Calculated properties

Calculations on Hf3N (P6322) with r²SCAN+rVV10 yield a maximum plasma frequency over all directions of 2.89 eV.